Simulation summary

a-In-Zn-O (cation ratio In:Zn = 1:3), Zn atom (with a share of the trapped electrons; neighbours O at 1.98, 2.06 and 2.15 Å; nearest metal Zn at 2.44 Å; 1.75 Å from the defect) at an O vacancy with one H 3.7 Å away (charge -1; as H on metal; the missing O was bonded to 4 Zn; the metals nearest to the vacant site are Zn at 1.3 Å, Zn at 1.7 Å, Zn at 1.7 Å, Zn at 2.8 Å and In at 3.3 Å) by LAK ΔSCF on r²SCAN geometries (remark: not checked against measurements; a learned potential made the glass; it may ionize in a larger cell; metals trap two of the electrons, and in HSE06 such forms are almost never as stable as charge +1; includes a lasting rearrangement of the glass; without the cell's charged background, about 0.2 eV higher per unit of positive charge) -> XPS chemical shift ΔE_b of the Zn 2p level relative to its mean in the defect-free film -0.37 eV
SiHF* → SiF* + H* on Si-terminated ZrSi₂(021) (c < a < b) by harmonic transition-state theory on RPBE//rev-vdW-DF2 (remark: the barrier may be too low, as DFT didn't follow the whole path) -> log₁₀ of the forward rate constant k_f (s⁻¹) at 200 °C 11.2, log₁₀ of the forward rate constant k_f (s⁻¹) at 300 °C 11.4, log₁₀ of the forward rate constant k_f (s⁻¹) at 400 °C 11.6, common logarithm of the rate constant of the back reaction in s⁻¹ per site, at 300 °C and unit coverages 6.4
hexagonal La₂O₃(0001) with no adsorbed species, ligand transfer O* + SF4 → O-SF3* + F*, which hands F to a top La atom (originally bonded to 6 O), lateral cell area of 1.20 nm² by r²SCAN+rVV10 (remark: not checked against measurements) -> activation energy from the adsorbed state 0.01 eV, saddle-point energy relative to the separated reactants -1.48 eV, activation energy of the reverse reaction 0.40 eV
rutile GeO2 [P42/mnm], Cr on Ge's site, net spin 2 μB at charge 0 and 3 μB at charge -1 by r2SCAN (remark: such values missed their lab check) -> Franck–Condon shift d_FC in charge state 0, from the geometry of charge state -1 0.76 eV, Huang–Rhys factor S for relaxation in charge state 0 from the geometry of charge state -1 9.4, effective vibrational quantum ħΩ at charge 0 along the generalized coordinate Q between charge states 0 and -1 74 meV, Franck–Condon shift d_FC in charge state -1, from the geometry of charge state 0 0.78 eV, Huang–Rhys factor S for relaxation in charge state -1 from the geometry of charge state 0 9.6, effective vibrational quantum ħΩ at charge -1 along the generalized coordinate Q between charge states 0 and -1 76 meV
decomposition of surface-bound CH₃CH₂OH to surface-bound CH₃CH₂O and H on Ru(0001) with 2.9 coadsorbed CH₂CHCH₂ per nm², simulation cell of 1.02 nm² in the surface plane by harmonic transition-state theory on r²SCAN+rVV10//rev-vdW-DF2 (remark: the same calculation in rev-vdW-DF2 missed its lab check on clean surfaces' barriers) -> log₁₀ of the forward rate constant k_f (s⁻¹) at 200 °C 8.7, log₁₀ of the forward rate constant k_f (s⁻¹) at 300 °C 9.3, log₁₀ of the forward rate constant k_f (s⁻¹) at 400 °C 9.8, common logarithm of the rate constant of the back reaction in s⁻¹ per site, at 300 °C and unit coverages 1.5
alpha-tin monoxide, Na at the Sn position (Na_{Sn}), charge state -1 by r2SCAN (remark: such values missed their lab check) -> initial-state O 1s BE shift vs. the perfect crystal (avg. of 4 atoms, 2.3 Å from defect center) -0.67 eV
a-Ta₂O₅, reaction Ta-O + HCl → Ta-Cl + H-O of one molecule with one Ta-O bond, one bond chosen as representative, 1.9 Å long, coordination 6 O at the attacked Ta and 2 Ta at the leaving O, angle at that O 141° by r²SCAN+rVV10 (remark: this method missed its lab check on reaction energies; a learned potential made the glass; other bonds change too; the search is unsure in glasses with a metal; the molecule splits at another bond first; the attacked bond doesn't fully break) -> reaction Gibbs energy at 25 °C and 1 bar partial pressure of each gas 1.62 eV, reaction Gibbs energy at 400 °C and 1 bar partial pressure of each gas 2.24 eV, reaction Gibbs energy at 900 °C and 1 bar partial pressure of each gas 3.05 eV
4H-SiC (space group P6₃mc) with 1.56% of the Si atoms replaced by Zn (7.6×10²⁰ cm⁻³), neutral dopant in a periodic supercell, hexagonal site with 4 C neighbors, undoped r2SCAN lattice parameters, 3m site symmetry, without SOC by LAK on r²SCAN geometries (remark: not checked against measurements; another form is close in energy, and other methods may prefer it) -> ΔE on doping of the lowest split CBM level (minority spin) 0.056 eV, spectral weight of the lowest level of the split conduction band edge (minority spin) 89 %, dopant-induced shift ΔE of the second-lowest sublevel of the minority-spin conduction-band edge 0.241 eV, spectral weight of the next-to-lowest minority-spin level formed by the splitting of the bottom of the conduction band 8 %
a-InGaZnO (In:Ga:Zn = 1:3:2), O atom (bonded to 2 Ga and 1 Zn at 1.82 to 1.99 Å), pristine structure from quench run 6 by r2SCAN (remark: such values missed their lab check; a learned potential made the glass) -> ¹⁷O quadrupolar coupling constant C_Q -4.50 MHz, quadrupolar asymmetry parameter η_Q 0.74
rock-salt PbSe [Fm-3m], interstitial Cu by DD-RSH-CAM + a hydrogenic model with r²SCAN's band mass (remark: a lower state may be missing; spin-orbit coupling matters here, and is left out; less sure for a partly filled d or f shell; this method missed its lab check) -> ε(+/0) − E_v 0.54 eV, E_c − ε(+/0) 0.00 eV
polar orthorhombic (Pca21) Hf0.5Zr0.5O2 with La on 12.5% of the cation sites and Mo on 6.25% of the cation sites, stress-free, one quasi-random Hf13Zr13La4Mo2O64 cell by r²SCAN+rVV10 -> effective coordination number of Mo 4.8, mean bond length of molybdenum atoms 1.879 Å, effective coordination number of O 3.0, mean bond length of oxygen atoms 2.119 Å
cubic diamond (carbon), S–C complex (S_{C}–Cᵢ), charge +1, spin 1/2, about C1 symmetry, nucleus: C with 3 C at 1.43 to 1.53 Å and 1 S at 1.65 Å, 2.19 Å from the atom with the most spin by DD-PBE0 on HSE06 geometries -> isotropic ¹³C hyperfine coupling constant 55.5 MHz, axial component b of the carbon-13 hyperfine tensor (A∥ = a + 2b) 4.83 MHz, N↑ − N↓ in the atom's Voronoi cell 0.038 electrons
gas-phase abstraction Pt(CH3)2(cod) + Br → Pt(cyclo[CH2CH2CHCHCH2CHCHCH])(CH3)2 + HBr, cod: 1,5-cyclooctadiene by ωB97X-D3(BJ) -> C–H bond distance (reacting bond, first reactant) 1.11 Å, Mayer bond index for the C-H bond that reacts in the first reactant 0.94, Hirshfeld stockholder charge of the first reactant's platinum atom 0.36 e, Hirshfeld charge q(C) at the first reactant's reaction site -0.07 e
HCOOH* → HCO* + OH* on CO-precovered Mo(110) (7.1 CO/nm²), simulation cell of 1.12 nm² in the surface plane by RPBE//rev-vdW-DF2 (remark: not checked against measurements; the layer rearranges into a higher form than its reference, and a lower one may exist) -> ΔE of reaction with adsorbates at infinite separation -1.01 eV
amorphous Ga-Zn oxide (Ga:Zn = 1:5), Zn atom (bonded to 4 O; 3.43 Å from the defect) at an O vacancy (charge 0; the missing O was bonded to 1 Ga and 3 Zn; nearest metals Zn at 1.4 Å, Zn at 1.8 Å, Zn at 1.9 Å, Ga at 3.0 Å and Zn at 3.4 Å) by LAK on r²SCAN geometries (remark: such values missed their lab check; a learned potential made the glass; includes a lasting rearrangement of the glass) -> nuclear quadrupole coupling constant C_Q of ⁶⁷Zn 20.2 MHz
trimethylsilylated amorphous SiO₂ (2.1 OSiMe3 nm⁻², 2.1 OH nm⁻²), band of the symmetric Si-O stretch of OH bonded to Si (mixed with the bend of OH bonded to Si; one mode per cell), lateral cell size 1.5 nm² by PBEsol (remark: not checked against measurements; one small patch, and a learned potential made the glass) -> absolute IR intensity A per cell (E-field perpendicular to the surface) 0.1 km/mol
ZrSiO4 [I41/amd], Y on Zr's site next to a vacancy of O, in its lowest form at each charge by DD-r²SCAN (remark: not checked against measurements) -> lowest principal value of the force dipole tensor at defect charge q = -1, Fermi level at the top of the valence band (positive when it dilates the crystal) 2.9 eV, median eigenvalue of P_ij for q = -1 and E_F = E_v (positive = lattice expansion) 7.8 eV, largest principal value of the elastic dipole tensor in charge state -1 with the Fermi level at the VBM (positive for lattice expansion) 8.5 eV
Cu (copper) [No. 225], (111) cleavage through a layer of substitutional S on Cu sites, Γ_S = 18.09 nm⁻² (1 per primitive 2D cell), cell charge q = 0, cleaved between atomic planes spaced by 2.06 Å by PBEsol on rescaled r²SCAN geometries (remark: not checked against measurements) -> relaxed W_sep (total for the two surfaces) 1.069 J m⁻²
layered hexagonal (held flat) GaN with Ca on 12.5% of the cation sites and Ge on 12.5% of the cation sites, stress-free, one quasi-random Ga36Ca6Ge6N48 cell by r²SCAN+rVV10 -> volume per cation site 23.15 Å3, axial ratio 1.362
GaN (gallium nitride), Al–Ca complex (Al_{Ga}–Ca_{Ga}), charge state -1 by r2SCAN (remark: such values missed their lab check, which had only other elements) -> initial-state Ga 2p core-level binding energy shift relative to the pristine crystal for an atom 2.7 Å from the defect center -0.47 eV, initial-state Ga 2p core-level binding energy shift relative to the pristine crystal for an atom 2.8 Å from the defect center -0.47 eV, initial-state Ga 2p core-level binding energy shift relative to the pristine crystal for an atom 3.6 Å from the defect center -0.47 eV, initial-state Ga 2p core-level binding energy shift relative to the pristine crystal for an atom 4.1 Å from the defect center -0.24 eV, initial-state Ga 2p BE shift vs. the perfect crystal (avg. of 3 atoms, 4.2 Å from defect center) -0.23 eV, initial-state Ga 2p core-level binding energy shift relative to the pristine crystal for an atom 4.8 Å from the defect center -0.28 eV
a-InGaZnO (In:Ga:Zn = 4:1:1), Zn atom (bonded to 5 O; to 4 O without the defect; 3.02 Å from the defect) at an O vacancy holding two H (charge +2; as one H on metal and a hydroxyl; the missing O was bonded to 3 In and 1 Zn; nearest metals In at 2.1 Å, In at 2.3 Å, Zn at 2.3 Å, In at 2.6 Å and Ga at 3.3 Å) by r2SCAN (remark: such values missed their lab check; a learned potential made the glass) -> nuclear quadrupole coupling constant C_Q of ⁶⁷Zn 14.1 MHz, quadrupolar asymmetry parameter η_Q 0.49
Ge dangling bond back-bonded to three Ge atoms near the GeO₂/Ge(001) interface, 0.9 Å into the Ge from interface 1, total charge 0, reaction: Ge-Cl + H2O → Ge-OH + HCl by r²SCAN+rVV10 (remark: one path at one site in one model; not checked against measurements) -> E_a (forward) 0.97 eV
F-43m GaSb host with oxygen incorporated at 3.12% of the antimony lattice positions (5.5×10²⁰ cm⁻³), r2SCAN+rVV10 cell dimensions of the dopant-free crystal, periodic dopants in the neutral charge state, local point group 3m by r2SCAN (remark: not checked against measurements; another form is close in energy, and other methods may prefer it) -> average bond length around O 2.368 Å, min. NN distance of O 2.008 Å, longest first-neighbour distance around the oxygen atom 3.448 Å, displacement of the O atom from its ideal lattice site 0.55 Å, mean NN distance d_NN of the replaced atom (undoped host) 2.643 Å, computed bandgap variation arising from impurity-induced lattice strain alone 0.101 eV
cubic yttrium oxide, Si–vacancy complex (Si_{Y}–V_{O}), charge +2, spin 1/2, on the Y site with 6 O at a mean 2.28 Å, about C1 symmetry, nucleus: Y with 5 O at 2.20 to 2.51 Å, 4.01 Å from the atom with the most spin by PBEsol on HSE06 geometries -> N↑ − N↓ in the atom's Voronoi cell 0.179 electrons
amorphous In-Ga oxide (In:Ga = 1:5), Ga atom (with a share of the trapped electrons; neighbours O at 1.89, 1.91 and 2.03 Å; nearest metal Ga at 2.44 Å; 2.77 Å from the defect) at interstitial H (charge -1; as a hydroxyl; nearest metals Ga at 2.2 Å, In at 2.6 Å, Ga at 2.8 Å, Ga at 2.8 Å and Ga at 3.1 Å) by LAK ΔSCF on r²SCAN geometries (remark: not checked against measurements; a learned potential made the glass; metals trap two of the electrons, and in HSE06 such forms are almost never as stable as charge +1; includes a lasting rearrangement of the glass; without the cell's charged background, about 0.2 eV higher per unit of positive charge) -> XPS chemical shift ΔE_b of the Ga 2p level relative to its mean in the defect-free film -0.46 eV
reaction SiH3Cl* → SiH2Cl* + H* on Si-terminated CoSi2(111) precovered with 2.7 Me-amd per nm², 1.49 nm² cell, Me-amd: N,N'-dimethylacetamidinate by optB88-vdW//rev-vdW-DF2 (remark: the same calculation in rev-vdW-DF2 missed its lab check on clean surfaces' barriers; the layer has a lower arrangement that the search missed; any barrier to entering the layer is left out; DFT didn't follow the whole path) -> energy of the activated complex relative to the reactant in the gas phase -0.37 eV
F at the coincidence interface of Ru(0001) with Si-terminated 3C-SiC(111), one solute atom per 0.76 nm², matched at 4:3 surface cells, rotated by 30°, SiC strained by 1.4% and 1.4% by RPBE (remark: not checked against measurements; an idealized interface, with no sites tried inside the SiC) -> E_seg at the most favorable segregation site, relative to a substitutional site in bulk Ru (negative if bound) -2.90 eV
β-ZrF₄(100) surface, ligand transfer F* + HBr → Br* + HF, which hands Br to a top Zr atom (originally bonded to 6 F), lateral cell area of 1.54 nm² by r²SCAN+rVV10 -> transition-state Bader charge of the reacting Zr atom 2.86 e, transition-state Bader charge of the reacting F atom -0.70 e, transition-state Bader charge of the reacting H atom 0.44 e, transition-state Bader charge of the reacting Br atom -0.38 e
ZnTe [F-43m], Sb on Te's site, charge -1, no free-carrier scattering, 1e20 defects/cm³ by r²SCAN + T-matrix and Boltzmann transport (remark: this method missed its lab check on dopants that give free carriers; the defect's scattering is probably a little low; the change in the bonds probably reaches beyond the atoms calculated) -> mean defect-induced phonon scattering rate at 0.5 THz 0.0050 ns⁻¹, mean defect-induced phonon scattering rate at 1 THz 0.26 ns⁻¹, mean defect-induced phonon scattering rate at 1.5 THz 8.1 ns⁻¹, mean defect-induced phonon scattering rate at 2 THz 6.5 ns⁻¹
bare (10-10) face of beta-Si₃N₄, C atom (in a molecule with no bond to the surface; bonded to 3 H and Ga; C-Ga 1.88 Å) of intact adsorbed GaMe3, surface coverage 0.76 nm⁻² by HSE06 ΔSCF on r²SCAN+rVV10 geometries (remark: its lab check passed, but had no case like this; partly dissociated, with a bond stretched by over 18%; at best metastable, as a reacted form is lower; less sure, as electrons probably drifted into a level that the hole pulls down) -> C 1s core ionization energy (relative to the vacuum level of the surface with no adsorbate, calibrated using one experimental peak) 290.57 eV
a-InGaZnO (In:Ga:Zn = 5:1:6), In atom (bonded to 5 O; 3.17 Å from the defect) at an O vacancy holding two H (charge +2; as one H on metal and a hydroxyl; the missing O was bonded to 1 In and 2 Zn; nearest metals Zn at 1.9 Å, Zn at 2.0 Å, In at 2.2 Å, Zn at 2.7 Å and Zn at 3.1 Å) by r2SCAN (remark: not checked against measurements; a learned potential made the glass; without the cell's charged background, about 0.2 eV higher per unit of positive charge; with the core hole its sign may differ) -> initial-state ΔBE(In 1s) vs. the In mean in the defect-free film -0.17 eV, initial-state In 1s core-level binding energy shift relative to the same atom in the defect-free structure 0.19 eV
Ni (nickel) [No. 225], [011]-oriented step edge on the (100) face, no reconstruction, monolayer-high by RPBE on rescaled PBEsol geometries (remark: not checked against measurements; not resolved from the numerical error) -> A in the step energy per length β(w) = β_0 + A/w² (w = terrace width) 28 meV Å